Computed values

* Mg3ZnSi4N8 in R-3m: GGA-PBE volume 8.7 Å³/atom